Simulation summary

- MgCdZn$_{3}$Te$_{5}$ in R3m, No. 160: SevenNet-0 (machine-learned potential) formation energy -0.56 eV per atom
- Hg$_{2}$Sn$_{2}$As$_{3}$Sb in C2, No. 5: r²SCAN shear modulus (Hill average) 23.44 GPa, Young's modulus (Hill average) 61.06 GPa, Poisson's ratio (Hill average) 0.302, longitudinal speed of sound in a polycrystal 3.486 km/s, transverse speed of sound in a polycrystal 1.856 km/s, elastic Debye temperature 198.6 K
- Rb2HfF4Cl2 in C2/m: r²SCAN (remark: doubtful: two programs disagree under PBEsol) lattice constant a 12.31 Å
- AuInAt$_{4}$ in I-4, No. 82: MGGAC calculated smallest direct gap 1.790 eV
- Ti$_{2}$AgB$_{2}$ in Cmmm, No. 65: TM density of states within about 0.2 eV of the Fermi level 0.497 states/eV per atom
- InGa$_{3}$AlSb$_{5}$ in Imm2, No. 44: PBEsol lowest optical phonon at the zone centre (negative if imaginary) 36.50 cm⁻¹, mean lattice thermal conductivity at 300 K 12.03 W/(m K), mean lattice thermal conductivity at 300 K with a single isotope of each element 12.16 W/(m K)
- Sc$_{6}$AlSn in P4/mmm, No. 123: BEEF-vdW formation energy -0.32 eV per atom
- Ga$_{3}$AlBP$_{5}$ in Imm2, No. 44: r²SCAN volume 18.5 Å³ per atom
- Fr$_{2}$Na$_{3}$ICl$_{4}$ in Cm, No. 8: PBEsol (remark: doubtful) hole mass (harmonic mean over directions) 1.478 m_e
- titanium carbide (TiC) in P-6m2, No. 187: PBEsol lowest optical phonon at the zone centre (negative if imaginary) 238.8 cm⁻¹
- AgCu$_{2}$PS$_{4}$ in Pmn2$_{1}$, No. 31, uniaxial [010] strain of +2.4%: BEEF-vdW calculated band gap 1.14 eV
- Zr$_{3}$N$_{2}$S in P6$_{3}$/mmc, No. 194: HSE06 calculated band gap 0.00 eV
- BeZnSe2 in Pmc21: HSE06 calculated smallest direct gap 3.444 eV
- CaRuCdH$_{6}$ in Cm, No. 8: MVS (remark: doubtful) mean electron effective mass 0.71 electron masses
- CdZn$_{5}$SSe$_{5}$ in Cm, No. 8, +2.4% shear deformation between [001] and [010]: r²SCAN energy relative to the unstrained cell 0.985 meV/atom, shear stress 0.569 GPa
- MgZn$_{3}$Se$_{2}$STe in Cm, No. 8: PET-MAD-S 1.6 (machine-learned potential) bulk modulus 55 GPa
- LaNiRuSi$_{2}$ in I-4m2, No. 119, cell parameters taken from LaNiRuGe$_{2}$: PBEsol resistivity at 300 K 23.9 μΩ cm
- ScAuAg in I4mm, No. 107, uniaxial [110] strain of +2%: HSE12s volume 18.9 Å³ per atom
- Rb$_{3}$InI$_{4}$ in Cmmm, No. 65: r²SCAN lowest optical phonon at the zone centre (negative if imaginary) 19.50 cm⁻¹, mean electronic relative permittivity 3.214, long-wavelength refractive index (mean over directions) 1.793
- AgNiP in F-43m: PET-OMat-S (machine-learned potential) bulk modulus 118 GPa
- Rh3Ga in Pm-3m: vdW-DF2 formation energy -0.15 eV per atom
- tantala (Ta$_{2}$O$_{5}$) in Cmmm, No. 65: HSE06+BSE binding energy of the lowest direct exciton 0.452 eV, refractive index at 589 nm with excitons 2.336 [experiment: Ta2O5 (phase not stated): refractive index = 2.24 (single crystal, at 514.5 nm)]
- monoclinic BeAg2I3Br in #8: mTASK calculated smallest direct gap 4.264 eV
- MgCaTe$_{2}$ in P4/mmm, No. 123: PBEsol bulk modulus 44 GPa